WOF3* → WOF2* + F* on O-precovered, Si-terminated tetragonal WSi2(112) (12.9 O/nm²), slab area 1.24 × 10⁻¹⁴ cm² per cell
functional: rev-vdW-DF2
remark: the surface itself rearranges; the layer rearranges into a higher form than its reference, and a lower one may exist; may include a further rebuilding of the surface; a reactant or product has no intact minimum; further bonds break past the saddle
breaking W-F bond distance at the TS: 2.52 Å
magnitude of the TS imaginary frequency with the slab atoms held fixed: 24 cm^-1
net atomic Bader charges summed over the adsorbate in the transition state: -2.64 e
ZPE difference between transition state and initial state: -0.01 eV